Simulation summary

ordered Sr$_{0.25}$Ca$_{0.75}$ (P6$_{3}$/mmc)
functional: r2SCAN+rVV10
cohesive energy: 2.14 eV/atom